Computed values

VTe (P4/nmm, No. 129), (001) surface, outermost layer Te, subsurface 2 V by r²SCAN+rVV10 => magnetization integrated within the sphere around each topmost V atom 1.75 μ_B
EuPt4In (F-43m), (100) surface, ending in half a plane of In over 2 Pt by r2SCAN meta-GGA => magnetization integrated within the sphere around each topmost Eu atom 6.66 μ_B